HSE06 hybrid DFT predicts that a vacant N site complexed with In substituting for Ga in wurtzite GaN (charge 0, spin 1/2, about Cs symmetry, nucleus: Ga with 3 N at 1.95 Å, with the most spin) has a ⁶⁹Ga quadrupole coupling constant of 24.6 MHz, a η_EFG of 0.54, a local spin population from Voronoi analysis of 0.243 electrons, a net s-electron spin within the atom's projector augmented-wave sphere of 0.064 electrons, a spin-up minus spin-down p occupation in the atom's PAW sphere of 0.088 electrons and a d-orbital spin population in the atom's PAW sphere of 0.006 electrons. r2SCAN+rVV10 gives a free-standing (111) slab of polar orthorhombic (Pca21) Hf₀.₅Zr₀.₅O₂ with 6 cation layers (polar axis c, Hf and Zr in alternate planes, with 1 × (OH⁻ added on the positive face and H⁺ added on the negative face), doped with 2 Y for Hf and 1 O vacancy per 45 Å² cell, dopants in the outermost cation layer at the polarization's positive face) (remark: not checked against measurements; includes a lasting rearrangement of the host) an E_sol (from bixbyite Y₂O₃, releasing m-HfO₂) of -0.873 eV per Y. r2SCAN+rVV10 gives the reaction Y-O + NH3 → Y-NH2 + H-O of one molecule with one Y-O bond in Y₂Si₂O₇ in the amorphous state (single typical site, bond length 2.3 Å, first shell of target Y: 7 O, of leaving O: 1 Si and 3 Y, angles to the bond at O: 98°, 105°, 129°) (remark: this method missed its lab check on reaction energies; a learned potential made the glass; other bonds change too; the search is unsure in glasses with a metal; the attacked bond doesn't fully break) a change in Gibbs free energy on reaction at 1 bar per gaseous species and 25 °C of 2.42 eV, a change in Gibbs free energy on reaction at 1 bar per gaseous species and 400 °C of 3.08 eV and a change in Gibbs free energy on reaction at 1 bar per gaseous species and 900 °C of 3.90 eV. r2SCAN+rVV10 gives the sulfur-vacancy–nitrogen complex near the interface of amorphous-Al₂O₃-capped monolayer MoS₂ (distance to interface 1 = 1.5 Å, in 1L-MoS₂) (remark: one site in one model; not checked against measurements) a ΔE of passivation with a N₂ molecular reference at E_F = E_midgap(1L MoS₂), negative = exothermic of -1.34 eV and a passivation reaction energy (negative if exothermic) from NH3, releasing 3/2 H2 (Fermi level at mid-gap of monolayer MoS2) of -0.34 eV. r2SCAN+rVV10 predicts that a single Pd adatom on the Au(111) surface has a nearest Au neighbor distance in the transition-state geometry of the most favorable hop of 2.58 Å, a saddle-point height over the outermost atom of the clean surface, lowest-energy hopping path of 1.87 Å, a Bader charge at the transition state of the lowest-barrier hop of 0.07 e and an absolute value of the Hirshfeld-projected spin moment on the adatom, easiest-hop TS of 0.00 μB. HSE06 on r2SCAN geometries gives SiGe (F-43m) with Be on 3.12% of the Ge sites (7.3×10²⁰ cm⁻³) (ordered alloy, periodic array of neutral dopants, at the undoped r2SCAN lattice, no spin-orbit coupling) (remark: this method missed its lab check) a calculated energy gap change due to doping, between the band edges of host character of -0.133 eV. DD-RSH-CAM predicts that the Mn interstitial in ZrSiO₄ (I4₁/amd) (remark: a lower state may be missing; less sure for a partly filled d or f shell; a charge may not be stable; the carriers may be the host's own; this method missed its lab check) has a trap level E_t − E_v (-/0) of 7.93 eV and a trap depth E_c − E_t (-/0) of 0.07 eV. HSE06 hybrid DFT predicts that Bi substituting for Sb in AlSb (F4̄3m) has an only thermodynamically stable charge state of 0.00 e. BEEF-vdW on rev-vdW-DF2 geometries gives an ordered monolayer of the amine C10H6F17N (R-NH2 → RNH2*, R = 1H,1H,2H,2H-perfluorodecyl) on pristine (111) facet of Pd (areal density 3.81 nm⁻², 1-molecule supercell) (remark: not checked against measurements; r2SCAN+rVV10's magnetism here may be an artefact) an energy of reaction per attached molecule starting from the unfunctionalised substrate and the gas (negative if downhill) of -1.34 eV and a work function of the bare surface of 5.48 eV. LAK on r2SCAN geometries predicts that an O atom (bonded to 1 Ga and 2 Zn; 3.93 Å from the defect) at an O vacancy (charge +2; the missing O was bonded to 4 Zn; nearest metals Zn at 2.3 Å, Zn at 2.5 Å, Zn at 2.7 Å, Zn at 2.7 Å and Ga at 3.3 Å) in a-GaZnO (Ga:Zn = 1:1) (remark: such values missed their lab check; a learned potential made the glass) has an electric quadrupole coupling constant C_Q of the O-17 nucleus of 4.67 MHz. r2SCAN+rVV10 predicts that the band of the Al-C stretch of CH3 bonded to Al (one mode per cell) at the reacting site after the step SiMe3* → SiMe2* + Me* (earlier: SiMe3(NMe2) dissociates at its bond to NMe2) on pristine Al(111) slab (simulation cell of 1.1 nm²) (remark: the product may have lower forms) has a mean internuclear distance r of the bonds taking part in the stretch of 1.983 Å, a k_∥ (Cartesian, interatomic, along the bond) of 10.2 eV/Å² and a contribution of the assigned motion to the band of 75 %. r2SCAN meta-GGA gives a Ga atom (bonded to 5 O; 3.71 Å from the defect) at interstitial H (charge -1; as H on metal; nearest metals Ga at 1.6 Å, In at 1.9 Å, Ga at 2.9 Å, In at 3.3 Å and Ga at 3.4 Å) in amorphous indium gallium zinc oxide with an atomic ratio of In:Ga:Zn = 2:3:1 (remark: not checked against measurements; a learned potential made the glass; usually not the lowest form at this charge; includes a lasting rearrangement of the glass; without the cell's charged background, about 0.2 eV higher per unit of positive charge; with the core hole its sign may differ) an initial-state contribution to the Ga 1s binding energy shift from the average over Ga atoms in the defect-free film of -0.30 eV and a Ga 1s binding energy shift in the initial-state approximation, relative to the same atom without the defect of 0.13 eV. r2SCAN on HSE06 geometries predicts that the Fe interstitial complexed with substitutional Au in Si-I (charge -1, spin 2, about Cs symmetry, nucleus: Si with 4 Si at 2.36 Å, 6.05 Å from the atom with the most spin, mean of 2 alike) (remark: the ground state is unsure) has a local spin population from Voronoi analysis of 0.020 electrons. r2SCAN+rVV10//rev-vdW-DF2 gives the surface reaction SiH₃CH₃* → SiH₂CH₃* + H* on the (110) face of CsCl-type RuSi with mixed Ru–Si termination and 3.1 preadsorbed PF₃ per nm² (A = 0.97 nm²) (remark: the same calculation in rev-vdW-DF2 missed its lab check on clean surfaces' barriers) a reverse barrier referenced to the products adsorbed separately of 0.47 eV, an apparent activation energy relative to the gas-phase reactant of -1.18 eV and an E_TS(covered) − E_TS(clean), both relative to the gas phase of 0.23 eV. rev-vdW-DF2 predicts that SiH₂CH₃ on the Ni/Si-terminated (111) facet of NiSi after preadsorption of 1.9 Cp rings per nm² (A = 1.54 nm²) (remark: this method missed its lab check on clean surfaces) has a formation energy taking CH₄(g), SiH₄(g) and H₂(g) as reference states of -0.73 eV. TASK on r2SCAN geometries gives F-43m 3C-SiC with Ti impurities filling 3.12% of the C sites (N_Ti = 1.5×10²¹ cm⁻³) (regular array of uncharged dopant atoms, r2SCAN-optimized cell of the undoped host, site point group 3m, spin-orbit effects omitted) (remark: not checked against measurements) a ΔE on doping of the lowest split VBM level of -0.254 eV, a spectral weight of the lowest VBM-derived level of 76 %, a doping-induced shift of the second-lowest sublevel of the split valence band edge of 1.048 eV and a second-lowest-sublevel spectral weight of the split valence band edge E_v of 13 %.